Calculated properties

a-In-Ga-O (cation ratio In:Ga = 1:5), Ga atom (bonded to 4 O; to 5 O without the defect; 3.46 Å from the defect) at an O vacancy with one H 3.0 Å away (charge -1; as H on metal; the missing O was bonded to 3 Ga; the metals nearest to the vacant site are Ga at 1.4 Å, Ga at 1.7 Å, Ga at 2.2 Å, Ga at 3.5 Å and Ga at 3.5 Å); LAK on r2SCAN geometries (remark: such values missed their lab check; a learned potential made the glass; metals trap two of the electrons, and in HSE06 such forms are almost never as stable as charge +1; includes a lasting rearrangement of the glass); NQCC C_Q for Ga-71 -18.5 MHz
niobium disilicide (NbSi2) in P6222, No. 180, freestanding 0.78 nm (10-11) film, [1-210] transport at 300 K, 20-atomic-layer slab with two Si-terminated surfaces, each cleaved 0.67 Å above the underlying Si layer, from projections onto atom-centered spheres; r²SCAN (remark: partly reconstructed from the ideal cut); layer-resolved ballistic conductance fraction (layer 1 from the top, Si plane) 1.9 %; layer-resolved ballistic conductance fraction (layer 2 from the top, Si plane) 3.0 %; layer-resolved ballistic conductance fraction (layer 3 from the top, Si plane) 1.9 %; layer-resolved ballistic conductance fraction (layer 4 from the top, Si plane) 1.1 %; layer-resolved ballistic conductance fraction (layer 5 from the top, Nb plane) 11.2 %; layer-resolved ballistic conductance fraction (layer 6 from the top, Nb plane) 18.6 %
gaseous Ir(MeCp)(C2H4), name: (ethylene)(methylcyclopentadienyl)iridium; binary-encounter-Bethe (BEB) theory on G0W0 levels//ωB97X-D3(BJ) (remark: not checked against measurements); electron-impact TICS at 8 eV 0.323 Å²; electron-impact TICS at 10 eV 1.84 Å²; electron-impact TICS at 12 eV 3.84 Å²; electron-impact TICS at 15 eV 7.31 Å²; electron-impact TICS at 20 eV 13.6 Å²; electron-impact TICS at 30 eV 22.3 Å²
gaseous TiF3(NMe2), name: (dimethylamido)trifluorotitanium; G0W0@ωB97X-D3(BJ)//ωB97X-D3(BJ) (remark: not checked against measurements); binding energy of occupied level 7 counted down from the HOMO, degenerate levels counted once 14.7 eV; binding energy of occupied level 8 counted down from the HOMO, degenerate levels counted once 15.1 eV; binding energy of occupied level 9 counted down from the HOMO, degenerate levels counted once 15.6 eV; binding energy of occupied level 10 counted down from the HOMO, degenerate levels counted once 15.9 eV; binding energy of occupied level 11 counted down from the HOMO, degenerate levels counted once 16.2 eV; binding energy of occupied level 12 counted down from the HOMO, degenerate levels counted once 16.4 eV
the reaction RhF5* → RhF4* + F* on Si-terminated MnP-type RhSi(011) (axes b < a < c) precovered with 7.6 F per nm², 1.58 nm² cell; r2SCAN+rVV10//rev-vdW-DF2 (remark: the same calculation in rev-vdW-DF2 missed its lab check on clean surfaces' barriers; the surface itself rearranges; the layer rearranges into a higher form than its reference, and a lower one may exist; the search may have missed a lower arrangement of the layer; the clean surface's value is doubtful); TS energy shift, covered minus clean surface, gas-referenced 2.84 eV
M-phase (P21/c) HfO2 (-111) film with 6 layers of metal ions and vacuum on both sides, 2 H2O per face per 44 Å² cell, with 2 Gd substituting Hf and 1 O vacancy in the same cell, dopants in cation layer 2; one-shot HSE06 on r2SCAN+rVV10 orbitals and geometries (remark: not checked against measurements; sensitive to the arrangement of H; the k-mesh can miss a band edge; 4f levels left out); depth of the valence band maximum below the vacuum level of the face near the dopants 6.91 eV; ionisation energy of the far face 7.26 eV; electron affinity (E_vac − EC), near-dopant face 1.11 eV; electron affinity Eea of the film face away from the dopants 1.46 eV; calculated bandgap (counting any surface states) 5.80 eV
Mg- and Mo-codoped o-ZrO2 (Pca2₁), Mg at 6.25% and Mo at 6.25% of the cation sublattice, stress-free cell, one SQS of composition Zr28Mg2Mo2O64, uniform +P to -P reversal, polar ↔ spacer layers; GGA-PBEsol (remark: not checked against measurements); relative energy of the reversed state (initial state = 0, dopants not redistributed) 4.3 meV per formula unit; ferroelectric polarization Ps along c, half of the total reversal 2P_s 53.1 μC cm⁻²
amorphous Ga-Zn oxide (Ga:Zn = 1:5), Ga atom (with a share of the trapped electrons; neighbours O at 1.92, 2.01 and 2.02 Å; nearest metal Zn at 2.70 Å; 1.53 Å from the defect) at an O vacancy holding one H (charge -1; as H on metal; the missing O was bonded to 1 Ga and 2 Zn; nearest metals Ga at 1.5 Å, Zn at 1.5 Å, Zn at 1.9 Å, Zn at 3.1 Å and Zn at 3.2 Å); r2SCAN ΔSCF (remark: not checked against measurements; a learned potential made the glass; it may ionize in a larger cell; metals trap two of the electrons, and in HSE06 such forms are almost never as stable as charge +1; without the cell's charged background, about 0.2 eV higher per unit of positive charge); EB(Ga 2p) − ⟨EB(Ga 2p, defect-free film)⟩ -0.71 eV
GaN(10-10) with all top-layer Ga and N atoms singly terminated by OH and H, respectively, etch step *Ga + *NH + HF(g) + H2O(g) → *Ga-F + *NH-H + H2O(g) (HF splitting its H-F bond over Ga and NH, with H2O as the proton's relay), simulation box with 0.99 nm² in-plane area; r2SCAN+rVV10 (remark: not checked against measurements; a higher saddle may lie on the way; other bonds change too; the saddle may be that of another motion); activation energy Ea with respect to the adsorbed reactant state 1.05 eV; E(TS) − E(separated reactants) -0.34 eV; back-reaction barrier from an intermediate 1.33 eV
antimony(III) telluride (Sb2Te3), Sb recoil, tetradymite-type (R-3m), 6-fold Te coordination of the PKA, 140 atoms, 0 K, r2SCAN+rVV10 lattice constants, PKA launched ~3° from the bond vector to one neighbour, 3° from the nearest PKA→neighbour bond vector, polar angle 54° from c, passing 0.1 Å from the Te atom 3.0 Å along its path; r2SCAN molecular dynamics; maximum PKA displacement at a recoil energy of 6.91 eV 1.06 angstrom; maximum PKA displacement at a recoil energy of 8.29 eV 1.12 angstrom; maximum PKA displacement at a recoil energy of 9.95 eV 1.17 angstrom; maximum PKA displacement at a recoil energy of 11.9 eV 1.23 angstrom; maximum PKA displacement at a recoil energy of 13.1 eV 1.26 angstrom; maximum PKA displacement at a recoil energy of 14.3 eV 1.29 angstrom
4H-SiC in P63mc, C on Si's site next to C on Si's site, 4H polytype, charge +1, spin 1/2, on the quasi-cubic site of Si and the quasi-cubic site of Si, about C1 symmetry, nucleus: C with 1 C at 1.56 Å and 2 Si at 1.90 to 1.91 Å, with the most spin; HSE; ¹³C hyperfine tensor eigenvalue with the smallest absolute value 33.0 MHz; principal ¹³C hyperfine coupling constant of intermediate magnitude 34.6 MHz; A(¹³C) principal value (largest in magnitude) 221 MHz; core-polarization correction to the ¹³C Fermi-contact hyperfine coupling -72.9 MHz
In-Ga-Zn oxide (amorphous, 1:4:1 metal atomic ratio), O atom (bonded to 1 In and 2 Ga; 3.68 Å from the defect) at an O vacancy (charge +2; the missing O was bonded to 2 In and 1 Ga; nearest metals In at 2.3 Å, Ga at 2.7 Å, In at 2.8 Å, Ga at 3.1 Å and Ga at 3.3 Å); LAK on r2SCAN geometries (remark: such values missed their lab check; a learned potential made the glass); ¹⁷O quadrupolar coupling constant C_Q 4.58 MHz
adsorbed AlCl3 on CoAl(110) (mixed Al/Co termination, Al precoverage 14.3 nm⁻²), slab area 0.91 × 10⁻¹⁴ cm² per cell; rev-vdW-DF2 (remark: this method missed its lab check on clean surfaces); adsorption energy ΔE_ads (exothermic negative) -2.34 eV
the reaction Ir(hfac)(CO)2* → Ir(CF3C(O)CC(CF3)O)(CO)2* + H* on Ir(111) precovered with 15.5 Zn per nm², 1.61 nm² cell, hfac: hexafluoroacetylacetonate; RPBE//rev-vdW-DF2 (remark: the reactant is unbound in this method, so this means little); forward activation barrier from the adsorbed reactant 2.33 eV
monoclinic hafnia, nearest-neighbor Ta_Hf–H_i pair, total magnetization (μB): 1 for q = +1, 0 for q = 0, metastable minimum for q = +1; DD-r2SCAN (remark: one charge is never the lowest (negative U); a lower electronic state was found; the host also self-traps holes; such values missed their lab check); vertical PL energy, valence band hole captured by the defect at q = 0 1.13 eV
beta-silicon nitride, nearest-neighbor C_Si–C_Si pair, total magnetization (μB): 0 for q = 0, 1 for q = -1, metastable minimum for q = -1; HISS (remark: one charge is never the lowest (negative U); the pair isn't bound at some charges); configuration-coordinate difference ΔQ between the q = 0 and q = -1 equilibrium geometries 0.94 amu^½ Å; largest atomic displacement between the 0 and -1 charge states 0.15 angstrom
orthorhombic perovskite PZO in Pbam, No. 55, Fe_Pb defect, at the 4g position with 4 O nearest neighbors at 2.50 Å on average; HSE (remark: a charge may not be stable; the carriers may be the host's own; this method missed its lab check); highest stable defect charge state 3 e
zinc selenide (ZnSe), v_Se defect, charge state +2; r²SCAN (remark: such values missed their lab check, which had only other elements); ΔEB(Zn 2p) relative to the perfect crystal (initial state, mean of 4 atoms 3.1 Å from the defect centre) 1.15 eV; ΔEB(Se 3d) relative to the perfect crystal (initial state, mean of 12 atoms 4.0 Å from the defect centre) 0.76 eV
Al in Fm-3m, Ca on Al's site; optB86b-vdW on r2SCAN geometries (remark: not checked against measurements); dissolution energy of Ca, referenced to bulk Ca 0.18 eV
(100) HfF4, ligand transfer F* + SiCl(CH3)3 → Cl* + SiF(CH3)3, which hands Cl to a top Hf atom (originally bonded to 6 F), periodic surface cell, 1.52 nm² in area; RPBE//r2SCAN+rVV10 (remark: not checked against measurements); energy of the most strongly bound state found relative to the separated reactants -0.07 eV; reaction energy from the deepest bound state found to the separated products 0.08 eV
product complex of the gas-phase protolysis Rh(C2H4)2(acac) + N2H4 → Rh(NH2NH)(C2H4)2 + Hacac, singlet; Hacac: acetylacetone (enol), acac: acetylacetonate; ωB97X-D3(BJ); d(Rh–O) for the bond broken by the reaction 3.83 angstrom; Mayer bond order of the Rh–O bond broken in the reaction 0.00; d(H–N) for the bond broken by the reaction 3.98 angstrom; Mayer bond order of the H–N bond broken in the reaction 0.00; Rh-N bond distance (bond that forms during the reaction) 2.01 angstrom; bond order (Mayer) of the Rh–N bond formed on going from reactants to products 1.25
clean amorphous InGaZnO4 surface, etch step COF2(g) → COF (on 1 Ga and 1 O) + F (on 2 Zn), with the surface's O-Ga and In-O formed (COF2 breaking its C-F bond), simulation box with 1.16 nm² in-plane area; HSE06-D3(BJ)//r2SCAN+rVV10 (remark: not checked against measurements; one patch of a glass that a learned potential made; the adsorbed state is a chemically bound adduct; the path starts from an adduct); E_ads of the reactant (negative if bound) -1.27 eV
thermal ALD of IrAl on Al/Ir-terminated IrAl(110) from Ir(CH2CHCH2)(CO)3, then AlCl3, then H2, doses: 10 Pa for 2 s then 100 Pa for 10 s then 100 Pa for 10 s, with 5 s purges; a mean-field microkinetic model on rev-vdW-DF2 (worse than guessing on published processes) (remark: this model missed its lab check; growth from the precursor alone may be false; the model has no sink for the precursor's carbon, so any that stays limits growth; self-limited growth, off the film's composition); net number of Al atoms deposited per unit area per cycle at 200 °C 0.00 atoms/nm²
CoSi2 in Fm-3m, Ga migration by the vacancy mechanism, on Si's site, paired with a vacancy of Si, rich limits set by the pure elements or spontaneous vacancies, ignoring other compounds; optB86b-vdW on r2SCAN geometries (remark: the same calculation in r2SCAN missed its lab check; a structure wasn't relaxed in its final electronic state; a saddle isn't fully relaxed; an upper bound; diffusion in real samples may be far faster); Ea for diffusion, equilibrium cv, Co-rich 3.01 eV; Ea for diffusion, equilibrium cv, Si-rich 3.68 eV
zinc-blende InP in F-43m, Ru on In's site, in its lowest form at each charge; HSE (remark: the spin is unsure); transition level ε(0/-) measured from the VBM 1.27 eV; pressure coefficient of the energy separation from the VBM up to the (0/-1) level 11 meV/GPa; linear pressure coefficient of E_CBM − ε(0/-1) 78 meV/GPa
α-quartz (SiO2) (0001) with 9.7 geminal silanols per nm² and 2.8 per nm² of added HF, one impact of a neutral 50 eV Ar atom, incident along the normal, on a line that passes 1.49 Å from H 2.4 Å above the top and 1.65 Å from O 1.6 Å above the top, slab at 0 K, at the moment of the greatest force on the projectile; RPBE on r2SCAN geometries (remark: not checked against measurements; one trajectory, not a mean); relative potential energy (reference: substrate at rest, projectile far from the surface) 18.41 eV
boron nitride (BN) in F-43m, No. 216, B recoil, individual trajectory, 184-atom cell, T = 0 K, struck atom bound to 4 N atoms and given 39.1 eV of kinetic energy, directed about 3° from [111] and 3° from the direction of a bonding partner, N atom 1.6 Å forward along the recoil axis at a lateral offset of 0.1 Å; r2SCAN molecular dynamics; potential energy relative to the perfect crystal at 23.12 fs 24.57 eV; potential energy relative to the perfect crystal at 35.03 fs 29.48 eV; potential energy relative to the perfect crystal at 51.66 fs 25.23 eV; potential energy relative to the perfect crystal at 78.57 fs 24.94 eV; potential energy relative to the perfect crystal at 114.45 fs 22.61 eV
bare C54-TiSi2(001), Al atom (in CH3AlCl2; bonded to C and 2 Cl, and to 2 Si and 2 Ti of the surface) of reacted AlMeCl2 (inserted into a surface bond), coverage 0.64 per nm²; r2SCAN ΔSCF on r2SCAN+rVV10 geometries (remark: its lab check passed, but had no case like this; the thin slab distorts; the surface is metastable, as it has a lower form; its calibration, in a metal, may not carry over; other products may be lower); EB(Al 2p3/2) (EF = 0, calibrated to one experimental line) 74.18 eV
a-In-Zn-O (cation ratio In:Zn = 5:1), Zn atom (bonded to 4 O; 3.68 Å from the defect) at interstitial H (charge -1; as a hydroxyl; nearest metals Zn at 2.5 Å, Zn at 2.7 Å, In at 2.8 Å, In at 2.8 Å and In at 2.9 Å); r²SCAN (remark: not checked against measurements; a learned potential made the glass; it may ionize in a larger cell; metals trap two of the electrons, and in HSE06 such forms are almost never as stable as charge +1; without the cell's charged background, about 0.2 eV higher per unit of positive charge; with the core hole its sign may differ); Zn 1s binding energy shift in the initial-state approximation, relative to the Zn mean in the pristine film 0.13 eV; initial-state ΔBE(Zn 1s) vs. the same atom without the defect 0.04 eV
interstitial H near the interface of nitrided SiO2 on Si0.75Ge0.25(110) strained to Si, 0.5 Å into the amorphous SiO2 from interface 1, bonded to 1 N at charge +1, bonded to 1 Si at charge -1, Fermi level at the VBM of Si0.75Ge0.25, against H2 molecules; HISS (remark: one site in one model; the H stays a proton, with its electrons on the stack's own atoms; not checked against measurements); formation energy (q = 0) 1.27 eV
copper dialuminide (CuAl2) in I4/mcm, No. 140, substitutional Mn-Mn pair on Cu sites, theta-phase crystal structure, 96 atomic sites per supercell; PBEsol on rescaled r2SCAN geometries (remark: not checked against measurements; the functionals find different magnetic states); Eb of the most stable configuration found (Eb > 0 for attraction) 0.371 eV
reaction Ni(CH2CHCH2)(Cp)* → Ni(cyclo[CCHCHCHCH])(CH2CHCH2)* + H* on Ni/Si-terminated NiSi(111) precovered with 2.6 H per nm², slab area 1.16 × 10⁻¹⁴ cm² per cell; r2SCAN+rVV10//rev-vdW-DF2 (remark: the same calculation in rev-vdW-DF2 missed its lab check on clean surfaces' barriers; the layer rearranges into a higher form than its reference, and a lower one may exist; any barrier to entering the layer is left out); transition-state energy relative to the gas-phase reactant -0.38 eV